Calculated properties

Calculations on B$_4$N$_3$Sb (P3m1) with DFT-PBEsol yield a volume of 8.8 Å³/atom.